r²SCAN+rVV10 predicts that Cl/InP(110) with 2.7 Cl atoms nm⁻² adsorbed on the originally clean surface (1.47 nm^2 surface supercell) (remark: a rebuilt layer, which a real surface needn't reach; from a provisional projection) has a mean Cl-In ICOHP (added Cl bonded to 2 In) of -3.51 eV and a mean Cl-In bond order ICOBI (added Cl bonded to 2 In) of 0.51.